Q: What does PBEsol give for the band of the bend of CH bonded to two C and Hf (mixed with the C-C stretch of CH bonded to two C and Hf; the 3rd highest in wavenumber of 6 such; 2 modes per cell) at the reacting site after the step O-Hf(C5H5)(NMe2)2* → O-HfH(C5H5)(NMe2)* + MeN=CH2 (earlier: HfCp(NMe2)3 binds at O-H and loses NMe2 as HNMe2) on α-cristobalite SiO<sub>2</sub>(101) slab bearing 4.9 single silanols (≡Si-OH) per square nanometer of surface (1.6 nm² supercell) (remark: such values missed their lab check in r2SCAN+rVV10; the product may have lower forms)?
A: The mean harmonic wavenumber weighted by IR intensity is 1039 cm-1.